RbK(IO3)2 (space group R3m) by r2SCAN -> magnetic moment per atom 0.00 μB/atom